{"formula": "CdZnO2", "sg": "P3m1", "xc": "SevenNet-0 (machine-learned potential)", "bulk modulus K [GPa]": 107}